Simulation summary

At the LAK level, ordered CaCd0.25Hg0.75Ge in I-42m shows a calculated E_gap of 0.0 eV.
According to N12, the (010) surface of BaCo2Ga5 in Immm (10.3 Å film) has a calculated E_gap of 0.0 eV.